| compound | system | method | remark | C_Q (e²qQ/h) of ⁶⁷Zn [MHz] | electric field gradient asymmetry parameter |
|---|---|---|---|---|---|
| amorphous InGaZnO4 of low density (5.53 g/cm³) | Zn atom (bonded to 4 O at 1.92 to 2.03 Å), defect-free, quenched sample 3 | r2SCAN meta-GGA | such values missed their lab check; a learned potential made the glass; the sign means little, as η is near 1 | -14.8 | 0.91 |